Calculations on CaMg2Sb2 (P-3m1) (on the lattice of CaMg2Bi2) with DFT (PBEsol) yield a mean distance to the nearest neighbour of 2.972 Å and a mean distance from the Sb site to its 7 nearest neighbours of 3.074 Å.

Calculations on Ag3Cu3Sn2 (Pmm2) (-1.5% biaxial strain in the (100) plane, other dimensions held) with DFT (PBEsol) yield a mean distance to the nearest neighbour of 2.712 Å, a shortest distance from Sn to its first shell of neighbours of 2.685 Å and a longest distance from Sn to its first shell of neighbours of 2.950 Å.

Calculations on KLaCrO3 (Imm2) (on the lattice of KYCrO3) with DFT (PBEsol) yield a mean distance to the nearest neighbour of 2.056 Å and a mean distance from the La site to its 7 nearest neighbours of 2.482 Å.

With DFT (PBE), we obtain for HfTi2VO8 (Cm) (+3% biaxial strain in the (001) plane, other dimensions held) a mean distance to the nearest neighbour of 1.906 Å, a shortest distance from Hf to its first shell of neighbours of 2.040 Å and a longest distance from Hf to its first shell of neighbours of 2.261 Å.

Calculations on Bi2MnFeO6 (R3) (+2% biaxial strain in the (0001) plane, other dimensions held) with DFT (PBEsol) yield a mean distance to the nearest neighbour of 2.036 Å, a shortest distance from O to its first shell of neighbours of 1.945 Å and a longest distance from O to its first shell of neighbours of 2.122 Å.

Calculations on Cs2AgScF6 (Fm-3m) (on the lattice of Cs2AgGaF6) with DFT (PBEsol) yield a mean distance to the nearest neighbour of 2.260 Å and a mean distance from the Sc site to its 6 nearest neighbours of 2.004 Å.

Calculations on Hg4SSe3 (Pm) (on the lattice of Cd4SSe3) with DFT (PBEsol) yield a mean distance to the nearest neighbour of 2.579 Å and a mean distance from the Hg site to its 4 nearest neighbours of 2.610 Å.

Calculations on Os (P63/mmc) (+3% biaxial strain in the (11-20) plane, other dimensions held) with DFT (PBE) yield a mean distance to the nearest neighbour of 2.753 Å, a shortest distance from Os to its first shell of neighbours of 2.753 Å and a longest distance from Os to its first shell of neighbours of 2.816 Å.